Simulation summary

We ran r²SCAN on polar orthorhombic Hf₀.₇₅Zr₀.₂₅O₂ with Si substituting for 6.25% of the cations (cell relaxed to zero stress, single Hf₂₃Zr₇Si₂O₆₄ SQS, lowest-energy polarization inversion path found with no imposed uniformity, 32 f.u.) (remark: not checked against measurements; the path passes a structure below both polar states) and found that its barrier height for polarization switching is 2.5 meV per formula unit.
When a Hf atom (bonded to 5 O at 1.99 to 2.18 Å and 1 Hf at 3.56 Å; 2.0 Å from the defect's centre; 5.1 Å into the amorphous HfO2 from the interface) at an O vacancy (charge +1; spin moment 1 μB; 3.2 Å into the amorphous HfO2 from the interface) in a stack of non-crystalline HfO₂ on top of a single WS₂ monolayer is calculated with HSE06 ΔSCF on HSE06+D3(BJ) geometries (remark: atoms' shifts narrowly missed their lab check; one small model of the interface; the mean of any spin-split line; the frozen core made Hf's shifts 21% too large in test molecules), the ΔE_B(Hf 4f) relative to the same atom in the defect-free system is 0.18 eV.
We ran rev-vdW-DF2//r2SCAN+rVV10 on the reaction O(g) → O(surface) on initially bare NiSi(010), in the setting Pnma, whose b is the shortest axis, after adsorbing 14.2 O per nm² (1.13 nm² cell) (remark: not checked against measurements; a rebuilt layer, which a real surface needn't reach; the starting surface has a lower form) and found that its average reaction energy from zero to this coverage is -6.99 eV.
When Pb on Al's site in Ga3AlP4 (P-43m) (an ordered alloy) is calculated with HSE06 (remark: spin-orbit coupling matters here, and is left out; a charge may not be stable; this method missed its lab check), the (0/-1) charge transition level above the VBM is 2.21 eV and the (0/-1) charge transition level below the CBM is 0.07 eV.
We ran optB86b-vdW on r2SCAN geometries on solute Sb atoms in Ru (P6₃/mmc, No. 194) (remark: the same calculation in r2SCAN missed its lab check on differences between solutes) and found that its equilibrium activation enthalpy of vacancy-assisted diffusion, with its most stable site as the zero of energy is 4.73 eV.
We ran transition-state theory on r2SCAN+rVV10 on the reaction SH* → S* + H* (decomposition of an adsorbed fragment; the group's H moves to a surface Ge atom that is two bonds from its site, and its S atom bonds to a surface Ge atom that is bonded to its site) at the two atoms of one dimer (Ge-SH and Ge-H) on otherwise adsorbate-free Ge(001)-(2×1) (lateral cell area of 2.56 nm²) (remark: this method missed its lab check on barriers; may be too high, as neighbouring dimers tilt alike at a saddle) and found that its log10 k (k in s⁻¹) at 300 °C is 2.9, its log10 k (k in s⁻¹) at 400 °C is 4.3 and its log10 k (k in s⁻¹) at 500 °C is 5.3.
When He at a vacancy trap on the Ru sublattice of RuSi (Pm3̄m, No. 221) (He with 8 Si and 6 Ru neighbors, including vacancy formation, chemical potentials from gaseous He and pure Ru) is calculated with r2SCAN+rVV10 on rescaled r2SCAN geometries (remark: not checked against measurements), the solution energy E_sol excluding zero-point energy is 3.80 eV and the solution energy including r2SCAN zero-point energy is 3.92 eV.
When H interstitial near the amorphous ZrO₂/amorphous Al₂O₃ interface (depth of 1.9 Å in amorphous ZrO₂ from interface 2, 1 O neighbor(s) in charge state +1, 2 Zr neighbor(s) in charge state -1) is calculated with HISS (remark: one site in one model; a metastable level in HSE06; the glass itself may hold the carrier; the H stays a proton, with its electrons on the stack's own atoms; the same calculation in HSE06 missed its lab check), the defect level (+1/0) above E_V of a-ZrO₂ is 5.01 eV.